Calculated properties

EAM (force field) run on CsCl-type CuZr, ε_[110] = -1.6%, uniaxial finished: atomic volume = 17 Å3/atom